DFT results

Pd5SbAs (P4/mmm) by DFT-r2SCAN -> DOS at the Fermi level 0.67 per eV per atom
Zn$_2$Au$_4$ScCa (R$\bar{3}$m) by DFT-r2SCAN -> DOS at the Fermi level 0.44 per eV per atom
Al$_2$CuPt$_2$FeTi$_2$ (P$\bar{4}$m2) by DFT-r2SCAN -> DOS at the Fermi level 0.48 per eV per atom
Ti4MoC4N (R-3m) by DFT-r2SCAN -> DOS at the Fermi level 0.34 per eV per atom